Simulation summary

Q: What does PET-OMAD-S (machine-learned potential) give for CaRh$_3$Ga$_2$ in P6/mmm, hexagonal?
A: The volume is 16.7 Å³ per atom.